| Crystal | Symmetry | Case | Functional | Remark | Result |
|---|---|---|---|---|---|
| Hf3Nb2Ga3 | P63/mcm, no. 193 | r2SCAN-relaxed structure | LAK + Boltzmann transport with a constant mean free path | the same calculation in r2SCAN missed its lab check; a component's sign depends on the scattering that is assumed | ordinary weak-field Hall coefficient at 295 K (negative if electron-like) (field along a) -8.69 ×10⁻¹⁰ m³/C; ordinary weak-field Hall coefficient at 295 K (negative if electron-like) (field along c) -5.45 ×10⁻¹⁰ m³/C; ordinary weak-field Hall coefficient at 295 K (negative if electron-like) (averaged over directions) -7.61 ×10⁻¹⁰ m³/C |
| hexagonal Laves phase HfAl2 | - | r2SCAN-relaxed structure | PBEsol + Boltzmann transport with a constant mean free path | the same calculation in r2SCAN missed its lab check; a component's sign depends on the scattering that is assumed | ordinary weak-field Hall coefficient at 295 K (negative if electron-like) (field along a) 6.96 ×10⁻¹⁰ m³/C; ordinary weak-field Hall coefficient at 295 K (negative if electron-like) (field along c) 4.29 ×10⁻¹⁰ m³/C; ordinary weak-field Hall coefficient at 295 K (negative if electron-like) (averaged over directions) 6.07 ×10⁻¹⁰ m³/C |
| MAX-phase Ti2GaC | - | r2SCAN-relaxed structure | HSE06 + Boltzmann transport with a constant mean free path | the same calculation in r2SCAN missed its lab check; the mean Hall coefficient's sign depends on the scattering that is assumed; so anisotropic that a polycrystal's value can lie far from the mean | ordinary weak-field Hall coefficient at 295 K (negative if electron-like) (field along a) 0.069 ×10⁻¹⁰ m³/C; ordinary weak-field Hall coefficient at 295 K (negative if electron-like) (field along c) 2.13 ×10⁻¹⁰ m³/C; ordinary weak-field Hall coefficient at 295 K (negative if electron-like) (averaged over directions) 0.756 ×10⁻¹⁰ m³/C |
| La2MgNi2 | P4/mbm | r2SCAN structure | LAK + Boltzmann transport with a constant relaxation time | the same calculation in r2SCAN missed its lab check on Hall coefficients for a constant mean free path | ordinary weak-field Hall coefficient at 295 K (negative if electron-like) (field along a) -1.10 ×10⁻¹⁰ m³/C; ordinary weak-field Hall coefficient at 295 K (negative if electron-like) (field along c) -1.01 ×10⁻¹⁰ m³/C; ordinary weak-field Hall coefficient at 295 K (negative if electron-like) (averaged over directions) -1.07 ×10⁻¹⁰ m³/C |
| Zr2Al4C5 | R-3m, no. 166 | r2SCAN-relaxed structure | r²SCAN + SOC + Boltzmann transport with a constant relaxation time | the same calculation in r2SCAN missed its lab check on Hall coefficients for a constant mean free path; so anisotropic that a polycrystal's value can lie far from the mean | ordinary weak-field Hall coefficient at 295 K (negative if electron-like) (field along a) 8.71 ×10⁻¹⁰ m³/C; ordinary weak-field Hall coefficient at 295 K (negative if electron-like) (field along c) -8.90 ×10⁻¹⁰ m³/C; ordinary weak-field Hall coefficient at 295 K (negative if electron-like) (averaged over directions) 2.84 ×10⁻¹⁰ m³/C |
| AuBe5-type LuCu5 | - | r2SCAN-relaxed structure | r²SCAN + SOC + Boltzmann transport with a constant relaxation time | the same calculation in r2SCAN missed its lab check on Hall coefficients for a constant mean free path | ordinary weak-field Hall coefficient at 295 K (negative if electron-like) 1.81 ×10⁻¹⁰ m³/C |
| Mg3Sn | P63/mmc | r2SCAN structure | LAK + Boltzmann transport with a constant relaxation time | the same calculation in r2SCAN missed its lab check on Hall coefficients for a constant mean free path; a component's sign depends on the scattering that is assumed | ordinary weak-field Hall coefficient at 295 K (negative if electron-like) (field along a) -0.873 ×10⁻¹⁰ m³/C; ordinary weak-field Hall coefficient at 295 K (negative if electron-like) (field along c) 0.957 ×10⁻¹⁰ m³/C; ordinary weak-field Hall coefficient at 295 K (negative if electron-like) (averaged over directions) -0.263 ×10⁻¹⁰ m³/C |
| Sr3In11 | Immm, no. 71 | crystal structure from r²SCAN, cell edges a, b, c in order of increasing length | HSE06 + Boltzmann transport with a constant relaxation time | the same calculation in r2SCAN missed its lab check on Hall coefficients for a constant mean free path; a component's sign depends on the scattering that is assumed | ordinary weak-field Hall coefficient at 295 K (negative if electron-like) (field along a) 5.11 ×10⁻¹⁰ m³/C; ordinary weak-field Hall coefficient at 295 K (negative if electron-like) (field along b) 5.79 ×10⁻¹⁰ m³/C; ordinary weak-field Hall coefficient at 295 K (negative if electron-like) (field along c) 1.45 ×10⁻¹⁰ m³/C; ordinary weak-field Hall coefficient at 295 K (negative if electron-like) (averaged over directions) 4.12 ×10⁻¹⁰ m³/C |
| hexagonal tungsten carbide | P-6m2, no. 187 | r2SCAN-relaxed structure | r²SCAN + SOC + Boltzmann transport with a constant relaxation time | the same calculation in r2SCAN missed its lab check on Hall coefficients for a constant mean free path | ordinary weak-field Hall coefficient at 295 K (negative if electron-like) (field along a) 18.1 ×10⁻¹⁰ m³/C; ordinary weak-field Hall coefficient at 295 K (negative if electron-like) (field along c) 20.6 ×10⁻¹⁰ m³/C; ordinary weak-field Hall coefficient at 295 K (negative if electron-like) (averaged over directions) 18.9 ×10⁻¹⁰ m³/C |
| MoP | P-6m2 | r2SCAN structure | r²SCAN + SOC + Boltzmann transport with a constant relaxation time | the same calculation in r2SCAN missed its lab check on Hall coefficients for a constant mean free path; the mean Hall coefficient's sign depends on the scattering that is assumed | ordinary weak-field Hall coefficient at 295 K (negative if electron-like) (field along a) 0.994 ×10⁻¹⁰ m³/C; ordinary weak-field Hall coefficient at 295 K (negative if electron-like) (field along c) -3.17 ×10⁻¹⁰ m³/C; ordinary weak-field Hall coefficient at 295 K (negative if electron-like) (averaged over directions) -0.394 ×10⁻¹⁰ m³/C |
| Pd2B | Pnnm, no. 58 | at the r2SCAN equilibrium geometry, lattice constants ordered c < a < b | r²SCAN + Boltzmann transport with a constant relaxation time | this method missed its lab check on Hall coefficients for a constant mean free path; so anisotropic that a polycrystal's value can lie far from the mean | ordinary weak-field Hall coefficient at 295 K (negative if electron-like) (field along a) 1.80 ×10⁻¹⁰ m³/C; ordinary weak-field Hall coefficient at 295 K (negative if electron-like) (field along b) -0.197 ×10⁻¹⁰ m³/C; ordinary weak-field Hall coefficient at 295 K (negative if electron-like) (field along c) 1.11 ×10⁻¹⁰ m³/C; ordinary weak-field Hall coefficient at 295 K (negative if electron-like) (averaged over directions) 0.906 ×10⁻¹⁰ m³/C |
| LaPtIn | P-62m, no. 189 | r2SCAN-relaxed structure | HSE06 + Boltzmann transport with a constant mean free path | the same calculation in r2SCAN missed its lab check | ordinary weak-field Hall coefficient at 295 K (negative if electron-like) (field along a) 0.443 ×10⁻¹⁰ m³/C; ordinary weak-field Hall coefficient at 295 K (negative if electron-like) (field along c) 6.88 ×10⁻¹⁰ m³/C; ordinary weak-field Hall coefficient at 295 K (negative if electron-like) (averaged over directions) 2.59 ×10⁻¹⁰ m³/C |
| Li2Sb | P-62c | r2SCAN structure | r²SCAN + SOC + Boltzmann transport with a constant mean free path | the same calculation in r2SCAN missed its lab check; a component's sign depends on the scattering that is assumed; may not be converged; so anisotropic that a polycrystal's value can lie far from the mean | ordinary weak-field Hall coefficient at 295 K (negative if electron-like) (field along a) 20.9 ×10⁻¹⁰ m³/C; ordinary weak-field Hall coefficient at 295 K (negative if electron-like) (field along c) 177 ×10⁻¹⁰ m³/C; ordinary weak-field Hall coefficient at 295 K (negative if electron-like) (averaged over directions) 73.0 ×10⁻¹⁰ m³/C |
| La2CCl | R-3m, no. 166 | r2SCAN-relaxed structure | PBEsol + Boltzmann transport with a constant mean free path | the same calculation in r2SCAN missed its lab check; so anisotropic that a polycrystal's value can lie far from the mean | ordinary weak-field Hall coefficient at 295 K (negative if electron-like) (field along a) -2.87 ×10⁻¹⁰ m³/C; ordinary weak-field Hall coefficient at 295 K (negative if electron-like) (field along c) -4.79 ×10⁻¹⁰ m³/C; ordinary weak-field Hall coefficient at 295 K (negative if electron-like) (averaged over directions) -3.51 ×10⁻¹⁰ m³/C |
| ZrIrSi | Pnma, no. 62 | r2SCAN-optimized geometry with lattice parameters b < a < c | HSE06 + Boltzmann transport with a constant mean free path | the same calculation in r2SCAN missed its lab check; the mean Hall coefficient's sign depends on the scattering that is assumed | ordinary weak-field Hall coefficient at 295 K (negative if electron-like) (field along a) -0.771 ×10⁻¹⁰ m³/C; ordinary weak-field Hall coefficient at 295 K (negative if electron-like) (field along b) 1.64 ×10⁻¹⁰ m³/C; ordinary weak-field Hall coefficient at 295 K (negative if electron-like) (field along c) -1.64 ×10⁻¹⁰ m³/C; ordinary weak-field Hall coefficient at 295 K (negative if electron-like) (averaged over directions) -0.257 ×10⁻¹⁰ m³/C |
| YRu3B2 | P6/mmm, no. 191 | r2SCAN-relaxed structure | r²SCAN + Boltzmann transport with a constant relaxation time | this method missed its lab check on Hall coefficients for a constant mean free path | ordinary weak-field Hall coefficient at 295 K (negative if electron-like) (field along a) 1.68 ×10⁻¹⁰ m³/C; ordinary weak-field Hall coefficient at 295 K (negative if electron-like) (field along c) 0.468 ×10⁻¹⁰ m³/C; ordinary weak-field Hall coefficient at 295 K (negative if electron-like) (averaged over directions) 1.27 ×10⁻¹⁰ m³/C |
| Li4La3Ge4 | Immm, no. 71 | crystal structure from r²SCAN, cell edges a, b, c in order of increasing length | HSE06 + Boltzmann transport with a constant relaxation time | the same calculation in r2SCAN missed its lab check on Hall coefficients for a constant mean free path; so anisotropic that a polycrystal's value can lie far from the mean | ordinary weak-field Hall coefficient at 295 K (negative if electron-like) (field along a) -4.50 ×10⁻¹⁰ m³/C; ordinary weak-field Hall coefficient at 295 K (negative if electron-like) (field along b) 7.36 ×10⁻¹⁰ m³/C; ordinary weak-field Hall coefficient at 295 K (negative if electron-like) (field along c) 15.5 ×10⁻¹⁰ m³/C; ordinary weak-field Hall coefficient at 295 K (negative if electron-like) (averaged over directions) 6.13 ×10⁻¹⁰ m³/C |
| A15 V3As | Pm-3n | r2SCAN structure | r²SCAN + Boltzmann transport with a constant relaxation time | this method missed its lab check on Hall coefficients for a constant mean free path | ordinary weak-field Hall coefficient at 295 K (negative if electron-like) 5.90 ×10⁻¹⁰ m³/C |
| B1 hafnium mononitride | - | r2SCAN-relaxed structure | LAK + Boltzmann transport with a constant mean free path | the same calculation in r2SCAN missed its lab check | ordinary weak-field Hall coefficient at 295 K (negative if electron-like) -1.18 ×10⁻¹⁰ m³/C |
| LaNi2Ge2 | I4/mmm, no. 139 | r2SCAN-relaxed structure | r²SCAN + Boltzmann transport with a constant relaxation time | this method missed its lab check on Hall coefficients for a constant mean free path | ordinary weak-field Hall coefficient at 295 K (negative if electron-like) (field along a) 2.34 ×10⁻¹⁰ m³/C; ordinary weak-field Hall coefficient at 295 K (negative if electron-like) (field along c) -1.28 ×10⁻¹⁰ m³/C; ordinary weak-field Hall coefficient at 295 K (negative if electron-like) (averaged over directions) 1.13 ×10⁻¹⁰ m³/C |
| cubic rhodium silicide | P213, no. 198 | r2SCAN-relaxed structure | r²SCAN + Boltzmann transport with a constant relaxation time | this method missed its lab check on Hall coefficients for a constant mean free path; the mean Hall coefficient's sign depends on the scattering that is assumed | ordinary weak-field Hall coefficient at 295 K (negative if electron-like) -44.7 ×10⁻¹⁰ m³/C |
| LiPtIn2 | Fm-3m, no. 225 | r2SCAN-relaxed structure | r²SCAN + SOC + Boltzmann transport with a constant relaxation time | the same calculation in r2SCAN missed its lab check on Hall coefficients for a constant mean free path | ordinary weak-field Hall coefficient at 295 K (negative if electron-like) 2.10 ×10⁻¹⁰ m³/C |
| LuCuSb2 | P4/nmm, no. 129 | r2SCAN-relaxed structure | r²SCAN + Boltzmann transport with a constant mean free path | this method missed its lab check; the mean Hall coefficient's sign depends on the scattering that is assumed; the bands' parts of the mean Hall coefficient nearly cancel, so unequal scattering could change even its sign; so anisotropic that a polycrystal's value can lie far from the mean | ordinary weak-field Hall coefficient at 295 K (negative if electron-like) (field along a) -0.445 ×10⁻¹⁰ m³/C; ordinary weak-field Hall coefficient at 295 K (negative if electron-like) (field along c) 1.77 ×10⁻¹⁰ m³/C; ordinary weak-field Hall coefficient at 295 K (negative if electron-like) (averaged over directions) 0.293 ×10⁻¹⁰ m³/C |
| CaPtSn | Pnma, no. 62 | r2SCAN-optimized geometry with lattice parameters b < a < c | PBEsol + Boltzmann transport with a constant relaxation time | the same calculation in r2SCAN missed its lab check on Hall coefficients for a constant mean free path; the mean Hall coefficient's sign depends on the scattering that is assumed | ordinary weak-field Hall coefficient at 295 K (negative if electron-like) (field along a) 4.59 ×10⁻¹⁰ m³/C; ordinary weak-field Hall coefficient at 295 K (negative if electron-like) (field along b) -3.15 ×10⁻¹⁰ m³/C; ordinary weak-field Hall coefficient at 295 K (negative if electron-like) (field along c) -0.502 ×10⁻¹⁰ m³/C; ordinary weak-field Hall coefficient at 295 K (negative if electron-like) (averaged over directions) 0.314 ×10⁻¹⁰ m³/C |